Relaxed structures from a DFT study of these cases:
- interstitial O in W5Si3 (I4/mcm)
- off-center O on Si's site in W5Si3 (I4/mcm)
- off-center O on W's site in W5Si3 (I4/mcm)
- O at a vacancy of W near W on Si's site in W5Si3 (I4/mcm)

They can include metastable forms and reference structures, such as a clean host or a free molecule. Learned potentials proposed many of the starting structures, and made any amorphous part.

A periodic cell (OSi71W120), relaxed in r2SCAN:
192
Lattice="9.6167 9.6167 0 9.6167 -9.6167 0 0 9.6167 -14.8322" pbc="T T T"
W 8.889 2.152 -14.826
W 6.96 4.087 -14.829
W 15.149 6.967 -14.818
Si 3.197 8.006 -14.823
W 17.083 8.902 -14.83
W 2.151 10.34 -14.828
W 11.769 10.342 -14.824
W 8.925 11.79 -14.814
W 4.071 12.282 -14.809
W 13.707 12.279 -14.83
Si 11.245 12.816 -14.82
W 6.977 13.743 -14.795
Si 8.008 16.058 -14.814
Si 9.617 -0.002 -13.595
Si 4.807 4.813 -13.597
W 9.618 4.813 -13.597
Si 14.426 4.809 -13.587
W 4.823 9.635 -13.605
Si 9.613 9.624 -13.597
W 14.425 9.621 -13.6
W 9.627 14.436 -13.599
W 7.467 0.731 -12.359
Si 12.813 1.617 -12.362
W 10.344 2.152 -12.363
W 5.539 2.66 -12.361
Si 8.005 3.198 -12.364
W 12.272 4.085 -12.352
W 6.96 5.539 -12.366
Si 11.229 6.425 -12.37
W 4.086 6.965 -12.364
W 13.698 6.961 -12.359
W 8.891 7.469 -12.36
W 18.51 7.465 -12.357
Si 6.426 8.008 -12.367
Si 16.04 8.005 -12.362
W 2.156 8.892 -12.361
W 11.765 8.893 -12.362
W 7.464 10.347 -12.353
Si 12.811 11.234 -12.363
Si 8.009 12.817 -12.373
W 12.274 13.704 -12.358
W 16.576 5.541 -12.334
Si 1.62 6.428 -12.349
W 10.348 11.767 -12.339
W 5.538 12.275 -12.346
Si 9.62 0.002 -11.126
Si 4.81 4.812 -11.127
W 9.613 4.812 -11.122
Si 14.423 4.809 -11.118
W 4.808 9.615 -11.125
Si 9.615 9.616 -11.123
W 14.425 9.619 -11.131
W 9.619 14.426 -11.124
W 10.344 -2.154 -9.888
W 7.466 -0.737 -9.911
W 11.772 0.725 -9.892
Si 6.423 1.613 -9.896
W 8.892 2.151 -9.892
W 4.075 2.657 -9.909
W 13.699 2.657 -9.882
Si 11.23 3.192 -9.891
W 6.959 4.082 -9.899
W 16.578 4.08 -9.882
W 2.658 5.533 -9.888
W 12.269 5.532 -9.887
Si 7.998 6.419 -9.874
Si 17.621 6.42 -9.881
W 5.536 6.962 -9.894
W 15.151 6.959 -9.887
W 10.335 7.46 -9.888
Si 3.196 8 -9.877
Si 12.805 7.999 -9.903
W 7.467 8.89 -9.884
W 11.765 10.342 -9.889
Si 6.422 11.229 -9.889
W 8.889 11.769 -9.884
Si 11.23 12.811 -9.881
Si 9.628 -0.007 -8.659
Si 4.806 4.817 -8.655
W 4.811 9.616 -8.65
Si 9.616 9.617 -8.651
W 14.415 9.608 -8.664
W 9.611 4.794 -8.647
Si 14.426 4.807 -8.65
W 9.62 14.426 -8.648
W 7.469 0.694 -7.471
W 5.5 2.659 -7.465
Si 11.237 -3.192 -7.406
W 8.895 -2.152 -7.412
W 11.774 -0.724 -7.415
Si 12.815 1.613 -7.414
W 10.347 2.143 -7.426
W 15.154 2.657 -7.417
Si 7.99 3.179 -7.4
W 2.662 4.087 -7.412
W 12.274 4.079 -7.415
W 6.958 5.523 -7.423
W 16.577 5.535 -7.412
Si 11.224 6.415 -7.421
W 13.69 6.95 -7.425
W 4.091 6.955 -7.411
W 8.889 7.461 -7.414
Si 6.426 7.995 -7.416
Si 16.036 7.996 -7.413
W 11.76 8.883 -7.427
W 7.467 10.34 -7.416
Si 12.804 11.227 -7.411
W 10.346 11.767 -7.414
Si 8.006 12.811 -7.41
W 9.623 -4.805 -6.174
W 4.772 -0.036 -6.198
Si 9.614 -0.003 -6.185
W 14.432 -0.002 -6.178
Si 4.832 4.791 -6.17
W 9.614 4.798 -6.173
Si 14.426 4.811 -6.18
Si 9.619 9.615 -6.18
Si 6.431 1.603 -5.216
W 11.779 0.714 -4.952
W 8.931 2.146 -4.969
Si 7.996 6.41 -4.953
Si 8.001 -3.18 -4.933
W 10.344 -2.143 -4.938
Si 12.814 -1.623 -4.941
W 7.465 -0.687 -4.914
Si 16.043 1.614 -4.938
W 4.127 2.648 -4.919
W 13.71 2.658 -4.944
Si 1.629 3.189 -4.931
Si 11.247 3.189 -4.947
W 16.578 4.085 -4.944
W 2.671 5.525 -4.94
W 12.266 5.529 -4.947
W 5.536 6.957 -4.943
W 15.146 6.965 -4.95
W 10.33 7.457 -4.947
Si 12.804 7.997 -4.91
W 7.468 8.891 -4.94
W 11.767 10.333 -4.947
W 8.892 11.768 -4.947
W 6.97 4.063 -4.842
W 9.618 -4.808 -3.704
W 4.836 0.036 -3.728
Si 9.63 0.032 -3.704
W 14.423 -0.003 -3.707
Si 4.825 4.826 -3.689
W 9.583 4.764 -3.69
Si 14.429 4.816 -3.71
Si 9.62 9.616 -3.71
O 7.315 2.658 -3.034
W 6.965 -4.08 -2.475
Si 11.23 -3.195 -2.477
W 13.702 -2.663 -2.456
W 8.877 -2.117 -2.465
Si 6.413 -1.617 -2.468
W 11.756 -0.721 -2.461
W 7.463 0.74 -2.463
W 17.083 0.718 -2.473
Si 3.147 1.595 -2.472
Si 12.795 1.609 -2.471
W 0.707 2.158 -2.474
W 10.331 2.228 -2.468
W 15.141 2.66 -2.473
Si 17.61 3.194 -2.47
W 2.686 4.065 -2.455
W 12.288 4.084 -2.466
Si 11.196 6.385 -2.458
W 13.688 6.964 -2.475
W 8.889 7.473 -2.46
Si 6.414 7.992 -2.465
W 11.765 8.871 -2.473
W 5.461 2.644 -2.429
W 7.042 5.53 -2.449
W 9.614 -4.804 -1.238
W 4.797 0.006 -1.244
Si 9.614 0.04 -1.235
W 14.423 0.004 -1.237
W 9.535 4.727 -1.25
Si 4.841 4.817 -1.217
Si 14.433 4.816 -1.235
Si 9.619 9.622 -1.233
Si 11.226 -6.422 -0.005
W 12.276 -4.084 -0.001
Si 8.001 -3.187 -0.004
W 5.532 -2.65 -0.001
W 10.337 -2.141 -0.005
Si 12.806 -1.616 0.001
W 7.468 -0.717 0
Si 6.441 1.643 -0.027
Si 16.039 1.619 -0.004
W 12.267 5.533 -0.007
W 10.343 7.458 -0.005

A periodic cell (OSi71W120), relaxed in r2SCAN:
192
Lattice="9.6167 9.6167 0 9.6167 -9.6167 0 0 9.6167 -14.8322" pbc="T T T"
W 8.892 2.155 -14.818
Si 11.231 3.192 -14.831
W 6.963 4.083 -14.818
W 12.256 5.532 -14.824
Si 8 6.423 -14.831
W 5.533 6.963 -14.828
W 15.125 6.981 -14.822
W 10.34 7.448 -14.824
Si 12.804 7.996 -14.823
W 7.479 8.901 -14.8
W 17.088 8.913 -14.821
W 2.154 10.342 -14.828
W 11.789 10.316 -14.822
Si 16.044 11.236 -14.825
W 8.951 11.693 -14.79
W 4.093 12.287 -14.8
W 13.722 12.28 -14.821
W 6.885 13.759 -14.79
W 12.288 15.136 -14.817
W 10.327 17.096 -14.817
W 9.644 14.453 -13.852
Si 9.616 0.014 -13.587
Si 4.822 4.808 -13.587
W 9.612 4.804 -13.58
Si 14.371 4.84 -13.564
W 4.833 9.641 -13.6
Si 9.649 9.563 -13.564
W 14.429 9.62 -13.588
Si 12.811 1.619 -12.357
W 4.08 6.964 -12.364
W 18.499 7.468 -12.368
Si 6.427 8.003 -12.357
Si 16.035 8.007 -12.375
W 2.155 8.888 -12.364
W 7.475 10.35 -12.358
Si 12.815 11.226 -12.375
W 5.542 12.283 -12.358
Si 8.021 12.83 -12.444
W 12.276 13.691 -12.368
Si 11.22 16.028 -12.417
W 7.468 0.729 -12.34
W 10.339 2.151 -12.344
W 5.537 2.659 -12.34
Si 8.005 3.197 -12.337
W 12.26 4.083 -12.337
W 6.96 5.53 -12.344
W 16.566 5.549 -12.348
Si 11.226 6.418 -12.342
W 13.69 6.966 -12.328
W 8.891 7.451 -12.337
W 11.774 8.882 -12.328
W 10.358 11.758 -12.348
W 9.611 14.42 -11.252
Si 9.616 -0.005 -11.122
Si 4.804 4.808 -11.122
W 9.616 4.807 -11.087
Si 14.421 4.808 -11.112
W 4.811 9.62 -11.131
Si 9.616 9.612 -11.112
W 14.429 9.621 -11.114
W 10.346 -2.158 -9.904
W 7.466 -0.727 -9.883
W 11.769 0.729 -9.89
Si 6.425 1.617 -9.874
W 8.893 2.155 -9.869
W 4.081 2.657 -9.883
W 13.698 2.659 -9.881
Si 11.229 3.197 -9.863
W 6.964 4.084 -9.869
W 16.58 4.085 -9.903
W 2.651 5.537 -9.904
W 12.268 5.536 -9.867
Si 8.005 6.42 -9.863
Si 17.628 6.42 -9.936
W 5.537 6.96 -9.89
W 15.157 6.964 -9.882
W 10.344 7.459 -9.867
Si 3.197 8.005 -9.903
Si 12.813 8.005 -9.872
W 7.468 8.89 -9.881
W 11.772 10.348 -9.882
Si 6.424 11.233 -9.904
W 8.893 11.772 -9.903
Si 11.228 12.819 -9.936
Si 9.617 0.001 -8.654
Si 4.809 4.809 -8.654
W 4.812 9.621 -8.658
W 9.613 14.421 -8.72
W 9.607 4.798 -8.589
Si 14.425 4.81 -8.648
Si 9.619 9.617 -8.648
W 14.429 9.621 -8.642
W 8.892 -2.158 -7.436
Si 6.424 -1.616 -7.417
W 11.768 -0.731 -7.435
W 7.468 0.732 -7.418
Si 3.193 1.616 -7.417
Si 12.811 1.612 -7.413
W 10.347 2.159 -7.415
W 5.541 2.66 -7.418
W 15.151 2.661 -7.422
W 2.651 4.084 -7.436
W 12.27 4.084 -7.403
W 6.967 5.539 -7.415
W 16.58 5.533 -7.432
Si 1.608 6.417 -7.445
Si 11.22 6.412 -7.358
W 4.078 6.959 -7.435
W 13.695 6.967 -7.418
W 8.893 7.462 -7.403
Si 6.421 8.002 -7.413
W 11.775 8.886 -7.418
W 7.469 10.343 -7.422
W 10.341 11.772 -7.432
Si 8.004 12.812 -7.44
Si 8.004 3.196 -7.32
W 9.614 -4.811 -6.216
W 4.829 0.021 -6.171
Si 9.622 0 -6.188
W 14.425 0 -6.186
Si 4.808 4.814 -6.188
Si 14.423 4.812 -6.181
Si 9.62 9.614 -6.181
W 9.613 4.804 -6.06
Si 8.002 -3.201 -4.955
W 10.335 -2.163 -4.966
Si 12.806 -1.619 -4.954
W 7.464 -0.728 -4.98
W 11.775 0.715 -4.951
W 4.08 2.656 -4.98
W 13.706 2.656 -4.952
Si 1.608 3.193 -4.955
W 16.575 4.08 -4.959
W 2.646 5.527 -4.966
W 5.523 6.967 -4.951
W 15.153 6.957 -4.95
W 7.464 8.897 -4.952
W 11.766 10.344 -4.95
W 8.888 11.767 -4.959
Si 16.04 1.615 -4.948
W 8.911 2.126 -4.897
Si 11.232 3.201 -4.895
W 6.934 4.103 -4.897
W 12.286 5.55 -4.945
Si 8.01 6.424 -4.895
W 10.358 7.478 -4.945
Si 12.82 8.011 -4.932
Si 6.443 1.635 -4.847
W 9.609 -4.816 -3.723
W 4.808 0 -3.704
Si 9.624 -0.046 -3.722
W 14.428 0.003 -3.716
Si 4.762 4.815 -3.722
Si 14.427 4.811 -3.71
Si 9.62 9.618 -3.71
W 9.655 4.846 -3.53
W 6.961 -4.099 -2.48
Si 11.218 -3.207 -2.481
W 13.684 -2.653 -2.479
W 8.881 -2.162 -2.471
Si 6.411 -1.645 -2.478
Si 16.022 -1.569 -2.454
W 11.772 -0.741 -2.479
W 7.475 0.632 -2.478
W 17.092 0.721 -2.474
Si 3.164 1.602 -2.478
Si 12.856 1.597 -2.454
W 10.449 2.068 -2.523
W 0.709 2.152 -2.48
W 5.441 2.667 -2.478
W 15.147 2.667 -2.474
Si 17.613 3.188 -2.476
W 2.646 4.073 -2.471
W 12.259 4.093 -2.479
W 6.877 5.641 -2.523
W 13.675 6.954 -2.47
W 8.901 7.451 -2.479
W 11.762 8.867 -2.47
W 7.998 3.19 -2.379
Si 11.178 6.37 -2.21
W 9.605 -4.82 -1.235
W 4.816 0.007 -1.235
Si 9.636 -0.028 -1.226
W 14.427 0.002 -1.229
Si 4.78 4.828 -1.226
Si 14.438 4.811 -1.234
Si 9.62 9.63 -1.234
O 8.783 3.974 -0.71
Si 11.281 3.192 -0.168
Si 8 6.472 -0.168
Si 6.446 1.638 -0.081
Si 3.201 -1.608 0

A periodic cell (OSi71W120), relaxed in r2SCAN:
192
Lattice="9.6167 9.6167 0 9.6167 -9.6167 0 0 9.6167 -14.8322" pbc="T T T"
W 8.886 2.148 -14.828
W 5.535 6.962 -14.827
W 15.134 6.954 -14.81
Si 3.179 7.993 -14.819
W 7.464 8.898 -14.812
W 2.138 10.338 -14.825
W 4.088 12.292 -14.811
Si 11.24 12.798 -14.825
W 12.289 15.131 -14.804
W 6.94 13.699 -14.657
Si 7.979 16.027 -14.605
Si 9.605 -0.006 -13.599
Si 4.815 4.806 -13.594
W 9.625 4.806 -13.605
Si 14.4 4.816 -13.572
W 4.816 9.63 -13.599
Si 9.616 9.629 -13.602
W 14.425 9.617 -13.597
W 9.653 14.405 -13.569
W 7.465 0.723 -12.361
Si 12.811 1.618 -12.376
W 10.344 2.15 -12.364
W 5.538 2.655 -12.362
Si 8.006 3.194 -12.367
W 12.268 4.085 -12.355
W 6.965 5.534 -12.371
Si 11.236 6.426 -12.383
W 4.081 6.961 -12.363
W 8.894 7.466 -12.366
Si 6.423 8.004 -12.365
W 2.149 8.89 -12.362
W 11.767 8.893 -12.363
W 7.462 10.343 -12.357
Si 12.811 11.228 -12.361
Si 8 12.807 -12.358
W 16.566 5.559 -12.279
Si 1.618 6.42 -12.343
W 13.702 6.973 -12.349
W 18.516 7.469 -12.339
Si 16.042 8.014 -12.344
W 10.346 11.767 -12.333
W 5.532 12.272 -12.323
W 12.287 13.692 -12.34
Si 9.621 0.003 -11.122
Si 4.818 4.811 -11.129
W 9.621 4.812 -11.136
Si 14.415 4.808 -11.108
W 4.801 9.616 -11.127
Si 9.618 9.618 -11.128
W 14.424 9.619 -11.123
W 9.613 14.42 -11.108
W 10.35 -2.149 -9.87
W 7.468 -0.722 -9.882
W 11.772 0.723 -9.893
Si 6.422 1.61 -9.889
W 8.893 2.15 -9.902
W 4.082 2.657 -9.901
W 13.699 2.657 -9.876
Si 11.232 3.191 -9.895
W 6.965 4.073 -9.901
W 16.582 4.073 -9.875
W 2.656 5.536 -9.888
W 12.273 5.536 -9.888
Si 8.004 6.427 -9.908
Si 17.621 6.427 -9.868
W 5.533 6.966 -9.905
W 15.15 6.966 -9.871
W 10.35 7.467 -9.907
Si 3.194 8.003 -9.881
Si 12.811 8.003 -9.896
W 7.468 8.894 -9.895
W 11.772 10.339 -9.884
Si 6.422 11.226 -9.887
W 8.893 11.766 -9.874
Si 11.232 12.808 -9.881
Si 4.799 4.808 -8.669
W 9.613 4.803 -8.669
W 4.807 9.619 -8.653
Si 9.621 9.62 -8.655
Si 9.618 0.001 -8.649
Si 14.435 4.811 -8.647
W 14.418 9.616 -8.65
W 9.621 14.429 -8.641
W 5.532 2.655 -7.454
W 6.95 5.559 -7.497
Si 11.236 -3.191 -7.394
W 8.894 -2.15 -7.41
Si 6.423 -1.613 -7.411
W 11.767 -0.724 -7.414
W 7.462 0.727 -7.42
Si 3.194 1.618 -7.4
Si 12.811 1.611 -7.415
W 10.346 2.15 -7.443
W 15.154 2.655 -7.415
Si 8 3.191 -7.418
W 2.651 4.085 -7.422
W 12.287 4.076 -7.436
W 16.581 5.534 -7.406
Si 11.234 6.42 -7.433
W 4.085 6.973 -7.427
W 13.698 6.961 -7.414
W 8.899 7.469 -7.437
Si 6.426 8.014 -7.432
W 11.766 8.89 -7.415
W 7.465 10.34 -7.415
W 10.344 11.766 -7.412
Si 8.006 12.81 -7.409
W 9.625 -4.81 -6.171
W 4.816 0.013 -6.177
Si 9.616 0.012 -6.175
W 14.425 0.001 -6.18
Si 4.784 4.816 -6.204
W 9.653 4.788 -6.207
Si 14.432 4.806 -6.182
Si 9.605 9.611 -6.178
Si 7.979 6.41 -5.171
W 6.94 4.082 -5.119
W 7.464 -0.719 -4.964
W 4.088 2.675 -4.966
Si 11.24 3.181 -4.951
W 12.289 5.514 -4.972
W 5.517 6.954 -4.966
Si 12.796 7.993 -4.957
W 11.755 10.338 -4.952
Si 8.006 -3.191 -4.94
W 10.345 -2.15 -4.939
Si 12.804 -1.619 -4.924
W 11.769 0.725 -4.945
Si 6.427 1.629 -4.872
Si 16.043 1.606 -4.941
W 8.897 2.15 -4.902
W 13.708 2.656 -4.944
Si 1.615 3.186 -4.923
W 16.578 4.083 -4.941
W 2.675 5.511 -4.919
W 15.152 6.962 -4.949
W 10.312 7.466 -4.931
W 7.452 8.863 -4.921
W 8.886 11.764 -4.949
W 9.615 -4.81 -3.706
W 4.789 -0.011 -3.71
Si 9.615 -0.003 -3.707
W 14.42 -0.001 -3.707
Si 4.952 4.837 -3.693
W 9.662 4.837 -3.742
Si 14.426 4.812 -3.71
Si 9.602 9.615 -3.706
W 6.963 -4.086 -2.472
Si 11.249 -3.201 -2.472
W 13.739 -2.68 -2.472
W 8.887 -2.151 -2.472
Si 6.433 -1.605 -2.472
W 11.758 -0.726 -2.472
W 7.46 0.713 -2.472
W 17.073 0.729 -2.472
Si 3.133 1.586 -2.472
Si 12.792 1.616 -2.472
W 0.712 2.159 -2.472
W 10.313 2.157 -2.472
W 5.374 2.615 -2.472
W 15.133 2.665 -2.472
Si 17.609 3.189 -2.472
W 7.782 3.391 -2.472
W 2.685 4.077 -2.472
W 12.273 4.097 -2.472
O 8.152 5.504 -2.472
Si 11.28 6.425 -2.472
W 13.729 6.957 -2.472
W 8.902 7.443 -2.472
Si 6.422 7.955 -2.472
W 11.731 8.867 -2.472
Si 4.952 4.837 -1.251
W 9.615 -4.81 -1.238
W 4.789 -0.011 -1.234
Si 9.615 -0.003 -1.238
W 14.42 -0.001 -1.237
W 9.662 4.837 -1.202
Si 14.426 4.812 -1.234
Si 9.602 9.615 -1.238
Si 6.427 1.629 -0.072
Si 11.231 -6.431 -0.021
W 6.962 -5.534 -0.003
W 12.292 -4.106 -0.025
Si 8.006 -3.191 -0.004
W 10.345 -2.15 -0.005
Si 12.804 -1.619 -0.02
W 17.069 -0.754 -0.023
W 11.769 0.725 0.001
Si 16.043 1.606 -0.003
W 8.897 2.15 -0.042
W 13.708 2.656 0
W 10.312 7.466 -0.013
